CsRbAu2S4 [P4/m] by r²SCAN => arithmetic mean of the Voigt and Reuss shear moduli 13.59 GPa, Hill Young's modulus E_H 34.93 GPa, ΔH_mix relative to RbAuS2 (P4/mbm) and CsAuS2 (P4/mbm) 1.642 meV per atom, Voigt-Reuss-Hill Poisson ratio ν_VRH 0.285, aggregate compressional wave velocity V_P 2.881 km s⁻¹, transverse elastic wave velocity in the polycrystal 1.578 km s⁻¹